Computed values

[r2SCAN] AlN in the flat-layer P6_3/mmc-type hexagonal structure (planarity imposed), with Mg on 16.7% and Ta on 8.33% of cation sites, in-plane cell vectors of the wurtzite phase's (0001) plane scaled by +3% biaxial strain, one special quasi-random Al36Mg8Ta4N48 cell (remark: not checked against measurements): lattice constant a = 3.279 Å, cell parameter c = 4.303 Å
[r2SCAN+rVV10] magnesium-doped ZnO, rocksalt phase, doping level 50% of cation sites, cell and ions relaxed to zero stress, single Zn24Mg24O48 SQS cell (remark: not checked against measurements): lattice constant a = 4.226 Å
[LDA] perovskite SrTiO3 with 4 Sr replaced by Ba in a supercell of 8 formula units, one quasi-random cell, (001) film at -3% biaxial strain, space group P42mc, pseudocubic axes a ≤ b (remark: not checked against measurements; for one orientation of the dopants): a = 3.784 Å, b-axis length = 3.784 Å, unit-cell edge length c = 4.083 Å, V/Z = 58.46 Å³, ⟨B–X–B⟩ angle (B = octahedral cation, X = bridging anion) = 169.9 °
[r2SCAN] Sc-substituted polar orthorhombic ZrO2 with Sc on 6.25% of cation sites and 1.56% of the O sites vacant to compensate it, (111) film, biaxial strain ε = -1%, one quasi-random cation arrangement in a Zr30Sc2O63 cell (remark: not checked against measurements): lattice constant a = 5.249 Å, b-axis lattice constant = 5.048 Å, cell parameter c = 5.100 Å